Q: What does PBEsol on HSE06 geometries give for Sn$_{P}$ in zinc-blende GaP (F-43m, No. 216) (charge 0, spin 1/2, about C1 symmetry, nucleus: P with 4 Ga at 2.33 to 2.37 Å, 3.97 Å from the atom with the most spin) (remark: the isotropic part lacks core polarization; in a test radical the isotropic part was over 25% off the all-electron value)?
A: The ³¹P isotropic hyperfine interaction a$_{iso}$ is 17.7 MHz and the b(³¹P) (A∥ = a + 2b) is 11.9 MHz.